Simulation summary

We ran MACE-MPA-0 (machine-learned potential) on PbMnSc (P63/mmc, No. 194) and found that its elastic Debye temperature is 256.9 K.
When Au5Ge (C2/m, No. 12) is calculated with DFT-PBEsol, the elastic Debye temperature is 124.3 K.
We ran DFT-PBEsol on Pb2Mg2PAs3 (C2, No. 5) and found that its elastic Debye temperature is 203.8 K.
We ran DFT-PBEsol on Ge3PO4F3 (P1, No. 1) and found that its elastic Debye temperature is 192.8 K.
When Hf2MoSi6 (C222) is calculated with DFT-PBEsol, the elastic Debye temperature is 546.5 K.
When Pd3Ba2 (Immm, No. 71) is calculated with DFT-PBEsol, the elastic Debye temperature is 185.4 K.
We ran DFT-PBEsol on InZrSeS (R3m, No. 160) and found that its elastic Debye temperature is 234.4 K.
When Mo2RuRh3Si2 (I4mm) is calculated with PET-OMat-S (machine-learned potential), the elastic Debye temperature is 496.2 K.